Computed values

When Rh₃Zn₂Ga (P-3m1) is calculated with r²SCAN, the ⟨V_Bader⟩(Rh) is 16.2 Å³, the ⟨V_Bader⟩(Zn) is 10.3 Å³ and the ⟨V_Bader⟩(Ga) is 10.8 Å³.
We ran r2SCAN+rVV10 on Mg₅Bi₂ (C2/c) and found that its ρλ product along the least favorable axis is 39.8 ×10⁻¹⁶ Ω m².